Calculated properties

Formula, Symmetry, Theory, ΔHf [eV per atom]
CuAg8, "P-3m1, #164", PBEsol, 0.03